Computed values

## hydroxylated α-cristobalite SiO₂(101) (single silanols, 4.9 OH/nm²), band of the skeletal bend at C bonded to three C and Ru (mixed with the symmetric Ru-C stretch of C bonded to three C and Ru; C-C stretch of CH3 bonded to C; the 2nd highest in wavenumber of 4 such; one mode per cell) at the reacting site after the step O-H* + Ru(EtCp)(dmpd) → O-Ru(dmpd)* + EtCpH (dmpd = 2,4-dimethylpentadienyl), 1.6 nm² cell
DFT (PBEsol) results
remark: not checked against measurements; the product may have lower forms
out-of-plane IR intensity per cell: 1.1 km/mol